Calculations on a free-standing 2D crystal of In3GaTe4 (Pm) (thickness of 2 layers) with LDA (remark: doubtful) yield an ionization potential of 5.17 eV.

With LDA, we obtain for AlB2N3(010) (Cc) (thickness t = 12.1 Å) a computed smallest direct gap of 2.496 eV.

Calculations on GaBSb2 (P-4m2) with HSE03 (remark: doubtful: the step to a band edge, which was taken from another method's bands, may not hold here) yield a computed gap between filled and empty levels of 0.000 eV.

Calculations on HfGe2TiO8 (C222) with MACE-MPA-0 (machine-learned potential) yield a formation energy of -2.56 eV per atom.

With GGA-PBEsol, we obtain for In3PAs2 (I-4m2) a shear modulus (Hill average) of 27.88 GPa, a Young's modulus (Hill average) of 72.23 GPa, an elastic constant C11 of 102.2 GPa, an elastic constant C12 of 27.92 GPa, an elastic constant C13 of 46.57 GPa and an elastic constant C33 of 82.84 GPa.

With GGA-PBE, we obtain for CdSb4(001) (P21/c) (thickness t = 4.5 Å) a mean distance to the nearest neighbour of 2.827 Å, a distance between the film's outermost nuclei of 3.483 Å and a shortest distance between two atoms of 2.768 Å.

Calculations on HfTiN(100) (Cmmm) (thickness t = 3.5 Å) with GGA-PBEsol yield a mean distance to the nearest neighbour of 2.093 Å, a distance between the film's outermost nuclei of 2.552 Å and a shortest distance between two atoms of 2.016 Å.

With HSE06@PBE, we obtain for the (110) surface of chalcopyrite MgSiP2 (I-42d) (16.2 Å film) an electron affinity of 4.04 eV.

Calculations on a neutral H interstitial defect (H(i)) in TiO2 (P3121) (O-rich limit, 27-atom supercell) with GGA-PBEsol (remark: doubtful: it includes the strain energy of another functional's geometry) yield a formation energy of 0.96 eV.

Calculations on Li2WO4 (Fd-3m) with GGA-PBE yield a computed widest gap near the Fermi level of 4.502 eV and a computed gap between filled and empty levels of 4.502 eV. In experiments on Li2WO4 (R-3), the optical gap is 3.5 eV (indirect allowed Tauc fit, UV-Vis Kubelka-Munk Tauc plot).

With PBE+D3(BJ), we obtain for a free-standing 2D crystal of In2TeS (remark: doubtful) an ionization potential of 5.04 eV.

Calculations on RhCuAl2 (P4/mmm) with GGA-PBE yield a density of states within about 0.4 eV of the Fermi level of 0.332 states/eV per atom.